| Crystal | Symmetry | System | Method | Remark | Mean outward shift of the defect site's first shell of neighbours [Å] |
|---|---|---|---|---|---|
| Al2 Ga2 N1 P3 | P1 | neutral gallium monovacancy (next to 1 N), supercell size: 32 atoms | r²SCAN | doubtful: the result may have an error that comes from the set-up or the analysis | 0.246 |